DFT results

At the r²SCAN+rVV10 level, Pnnm CaCl2(010) on Fm-3m KCl(100) shows a work per unit area to separate the interface into two free surfaces of 0.182 J/m², a shortest distance across the interface of 2.82 Å and a dipole-induced potential shift at the interface of 1.09 eV. At the r²SCAN with HSE06 band edges level, LaPt deposited on HfO2 (remark: a learned potential made the glass; doubtful) shows a p-type barrier height of 4.50 eV. According to r²SCAN+rVV10 with HSE06 band edges, rhombohedral RbLuO2(10-14)/rhombohedral RbTmO2(10-14) (remark: 4f levels left out) has a VBM of the film relative to the substrate of -0.152 eV and a CBM of the film relative to the substrate of -0.0986 eV. According to HSE06, MgInIO6 in P321 has a computed band gap of 3.61 eV. According to r²SCAN+rVV10 with HSE06 band edges, β-PbF2(110)/orthorhombic TlI(010) has a VBM of the film relative to the substrate of -2.05 eV and a CBM of the film relative to the substrate of 1.13 eV. According to r²SCAN+rVV10, a SiO2(100) (P41212)/orthorhombic P2O5(100) stack has a work per unit area to separate the interface into two free surfaces of 1.84 J/m², a shortest distance across the interface of 1.60 Å and a dipole-induced potential shift at the interface of -0.195 eV. At the r²SCAN+rVV10 with HSE06 band edges level, a bilayer with PtS2 on top of W0.25Mo0.75S2 (remark: this method failed a lab check: barrier for holes) shows a VBM of the bottom layer relative to the top layer of 0.742 eV. According to r²SCAN+rVV10 with HSE06 band edges, cubic GaP(110)/cubic CeO2(110) has a VBM of the film relative to the substrate of 2.58 eV and a CBM of the film relative to the substrate of 1.32 eV. At the r²SCAN level, yttrium tantalum oxide (Y3TaO7) in C2221, #20 shows a crystal density of 6.35 g/cm³, an E_compound − E_competing phases of -12 meV atom⁻¹ and an energy of cohesion of 7.37 eV/atom. At the r²SCAN level, Hf3SiC2 in P63/mmc shows a computed band gap of 0.00 eV. According to r²SCAN+rVV10, a bcc W(100)/cubic SrO(100) stack has a shortest distance across the interface of 2.19 Å and a dipole-induced potential shift at the interface of 3.58 eV. According to r²SCAN+rVV10, I41/amd TiO2(101) on C2/c Nb2O5(100) has a work per unit area to separate the interface into two free surfaces of 1.17 J/m², a shortest distance across the interface of 2.01 Å and a dipole-induced potential shift at the interface of -0.294 eV.